Compound, Space group, Case, Functional, Volume [Å³ per atom]
L10 CoNi, P4/mmm, at 10 GPa, MEAM (force field), 11